Calculated properties

SrNiRuGa2 (space group I-4m2, no. 119) was studied in r2SCAN, where its L* equals 77, its CIE a* equals 0.00, its CIELAB yellow-blue coordinate b* equals 3 and its CIE 1976 a,b chroma equals 3.

Ti2Rh (space group Cmcm, no. 63) was studied in r2SCAN, where its imaginary part of the interband dielectric function at 0.5 eV equals 61, its imaginary part of the interband dielectric function at 0.75 eV equals 45, its imaginary part of the interband dielectric function at 1 eV equals 44, its imaginary part of the interband dielectric function at 1.25 eV equals 44, its imaginary part of the interband dielectric function at 1.5 eV equals 41 and its imaginary part of the interband dielectric function at 2 eV equals 23.

Na3SF (space group Pnma, no. 62) was studied in HSE06, where its calculated electronic band gap equals 3.65 eV.

LaRhPtAs2 (space group P4/nmm, no. 129) was studied in r2SCAN, where its partial DOS of La 5d states at E_F per eV and La atom equals 0.27, its partial DOS of La 4f states at E_F per eV and La atom equals 0.056, its partial DOS of Pt 5d states at E_F per eV and Pt atom equals 0.15, its partial DOS of Rh 4d states at E_F per eV and Rh atom equals 0.45, its partial DOS of As 4s states at E_F per eV and As atom equals 0.030 and its partial DOS of As 4p states at E_F per eV and As atom equals 0.21.

Within r2SCAN, PtAgAu2 (space group Cm, no. 8) is found to have a mean atoms-in-molecules (AIM) charge on Pt of -0.18 e, a mean atoms-in-molecules (AIM) charge on Ag of 0.29 e and a mean atoms-in-molecules (AIM) charge on Au of -0.05 e.

ZrCoAl4 (space group Pmma) was studied in r2SCAN, where its Fermi-level density of states equals 0.63 per eV per atom.

Within HSE06, NH4VO(PO4)·H2O (space group P2_1, no. 4) is found to have a calculated direct gap E_g^dir of 4.01 eV.

Within r²SCAN+rVV10, La4BiSbN (space group Cmcm) is found to have a formation energy of -1.27 eV per atom.

Within r2SCAN, La4Cu2Au5 (space group P2/m, no. 10) is found to have a La 5d electron count per atom (filled states) of 2.2, a La 5d-band center vs. E_F (occupied states) of -2.64 eV, a La 4f electron count per atom (filled states) of 0.2, a La 4f-band center vs. E_F (occupied states) of -2.46 eV, a Cu 3d electron count per atom (filled states) of 9.7 and a Cu 3d-band center vs. E_F (occupied states) of -2.99 eV.

YbPtGa (space group Pnma, no. 62) was studied in r2SCAN, where its Pt–Ga nearest-neighbor distance equals 2.59 angstrom and its Yb–Pt nearest-neighbor distance equals 2.91 angstrom.

RbNaSO4 (space group P2_1/m, no. 11) was studied in r2SCAN, where its E(VB) − E(VB−1) equals 0.02 eV.

Within r2SCAN, Y2Zn3Sn (space group Pmm2, no. 25) is found to have a mean Bader basin volume V_Bader of Y of 16.9 Å3, a mean Bader basin volume V_Bader of Zn of 21.3 Å3 and a mean Bader basin volume V_Bader of Sn of 30.3 Å3.

Tl2SmErSe4 (space group P2/m, no. 10) was studied in r²SCAN+rVV10, where its mean atoms-in-molecules (AIM) charge on Tl equals 0.57 e, its mean atoms-in-molecules (AIM) charge on Sm equals 1.85 e, its mean atoms-in-molecules (AIM) charge on Er equals 1.89 e and its mean atoms-in-molecules (AIM) charge on Se equals -1.22 e.

Within HSE06, PbEuBr4 (space group R-3m, no. 166) is found to have a calculated electronic band gap of 1.83 eV.

Zr2Ni12P7 (space group P-6, no. 174) was studied in r2SCAN, where its bulk elastic modulus equals 207 GPa.

Rb2PaBr2Cl4 (space group I4/mmm) was studied in r²SCAN+rVV10, where its on-site magnetic moment m_Pa equals 0.91 Bohr magnetons.

Within r2SCAN, YCuMg14O16 (space group P4/mmm) is found to have a formation energy of -2.82 eV per atom.

Within r2SCAN, Pt8Cu2Ga (space group C2/m, no. 12) is found to have an unscreened Drude plasma energy of 3.34 eV, an unscreened plasma energy (minimum over polarisation directions) of 3.20 eV, a plasmonic quality factor −ε_1/ε_2 at 633 nm of 0.51, a solar absorptance at zero transmittance of 31 %, a VLT (10 nm film) of 16 % and a width of the energy range where the principal components of Re ε differ in sign of 0.00 eV.

Within r²SCAN+U, LiVSi2O6 (space group P2_1/c, no. 14) is found to have an average electron effective mass of 48.00 m0.

C24H20Cd2Cl2N12O2 (space group P-1) was studied in r²SCAN+rVV10, where its E(VB) − E(VB−1) equals 0.09 eV.

Within r²SCAN+rVV10, SrCaPbCl6 (space group P4_2nm, no. 102) is found to have a m* of holes parallel to the (001) plane of 1.4 m0.

Within r2SCAN, Li2CeTeO6 (space group R-3, no. 148) is found to have a calculated direct gap E_g^dir of 2.07 eV and a calculated band gap with SOC of 1.99 eV.

C18H38N4O8 (space group P-1, no. 2) was studied in r2SCAN, where its r2SCAN band gap without spin-orbit coupling equals 5.38 eV.

Ta5VMn4 (space group P4/mmm, no. 123) was studied in r2SCAN (remark: metallic, and in good metals electrons carry most of the heat), where its bulk modulus divided by modulus of rigidity equals 2.01, its longitudinal wave speed c_L equals 5.32 km/s, its shear sound velocity equals 2.91 km/s, its average sound speed v_avg equals 3.24 km/s, its Debye temperature (Θ_D) equals 397 K and its minimum lattice thermal conductivity equals 1.0 W/mK.